Computed values

| compound | system | functional | remark | quadrupole coupling C_Q of ¹⁷O [MHz] |
|---|---|---|---|---|
| amorphous InGaZnO4 of low density (5.24 g/cm³) | O atom (bonded to 2 In and 1 Ga; to 3 In and 1 Ga without the defect; 3.05 Å from the defect) at an O vacancy (charge 0; the missing O was bonded to 1 In, 2 Ga and 1 Zn; nearest metals Zn at 1.7 Å, Ga at 1.8 Å, Ga at 1.9 Å, In at 2.5 Å and Zn at 3.7 Å) | HSE06 on r2SCAN geometries | such values missed their lab check; a learned potential made the glass; the sign means little, as η is near 1 | 4.60 |